La2ZnHgHf2As6 (Pm) | DFT (LDA) | average DOS within approximately ±0.4 eV of the Fermi level: 0.171 states/eV per atom
CuAu-ordered GaAlN2 (P-4m2), +3.38% shear strain between [100] and [001] | DFT-r2SCAN | calculated bandgap energy: 3.29 eV
RbAlSiO4 (I-4) | vdW-DF-cx | atomic volume: 16.5 Å³/atom
hexagonal WSi2, under biaxial strain of -1% in the (10-10) plane | PET-MAD-S 1.6+D3(BJ) (machine-learned potential) | wavenumber of the lowest-lying optical phonon at the Brillouin zone centre (negative if imaginary): 158.4 cm^-1
Li2AlF6 (P-3m1) | DFT-HSE06 | formation enthalpy: -2.76 eV per atom
Al3P2Sb (P3m1), uniaxial strain ε = -0.8% along [11-20] | r2SCAN0 | calculated direct band gap: 2.379 eV
Co2MnSn (Fm-3m) | HSE12s | calculated bandgap energy: 0.00 eV
ScNaS2 (R-3m) | PET-OMAD-S (machine-learned potential) | atomic volume: 24.2 Å³/atom